Computed values

Formula	Functional	Remark	Activation barrier from the adsorbed reactant [eV]
dissociation of adsorbed Ir(CH2CHCH) into Ir* and CH2CHCH* on Ir(100)	rev-vdW-DF2	this method missed its lab check	0.55